- cubic S₂Ti (Fd3̄m, #227), p-type transport: r²SCAN + SOC (remark: The undoped crystal's own electrons and holes change the coefficient by 10 μV/K or more up to 10¹⁹ per cm³ at 300 K, up to 10²⁰ at 600 K and up to 10²⁰ at 900 K, and the second set's often at heavier doping and lower temperature too. Those values, of which some even have their sign reversed, hang on the gap, and on giving electrons and holes the same relaxation time. r2SCAN usually makes a gap too narrow. HSE06 gives these bands a gap of 0.23 eV) Seebeck coefficient α for a doping density of 1e+18/cm³ at 300 K -10 μV/K, Seebeck coefficient α for a doping density of 1e+19/cm³ at 300 K 32 μV/K, Seebeck coefficient α for a doping density of 1e+20/cm³ at 300 K 99 μV/K, Seebeck coefficient α for a doping density of 1e+21/cm³ at 300 K 58 μV/K